DFT (PBE) run on NiKRbAs2 [Cmcm, No. 63] finished: largest local magnetic moment (spin contribution) = 0.000 μB
SevenNet-0 (machine-learned potential) run on ordered IrGe0.25Si0.75 [Pmc21, No. 26] (remark: without LO-TO splitting) finished: highest phonon wavenumber at q = 0 (without LO–TO splitting) = 346 cm⁻¹
DFT (PBEsol) run on ZrSSe, two-dimensional structure (remark: doubtful) finished: CBM depth below vacuum = 5.18 eV
DFT (PBE) run on Pd3MnGe2 [Pnma, No. 62] finished: E_f = -0.41 eV/atom